{"formula": "Pt(111)/w-Al0.67Sc0.33N(0001)/Pt(111) capacitor in short circuit", "case": "8 cation planes thick, ordered alloy with zigzag chains of the rarer cation, fcc Pt strained to fit the film, abrupt single-domain model, with 1 N removed and 1 O added for each outermost cation at its top interface, polarized toward the top interface, at the interface that the polarization points toward", "xc": "r²SCAN+rVV10", "remark": "not checked against measurements", "distance between the film's outermost cation plane and the first electrode plane [Å]": 2.10, "buckling of the first electrode layer [Å]": 0.13, "σ_Bader (electrode half next to the interface) [e/nm²]": -9.79, "average Bader charge of the film's outermost O atoms [e]": -1.67, "maximum vertical offset Δz of the film's O from its outermost cations (positive toward the electrode) [Å]": -0.86}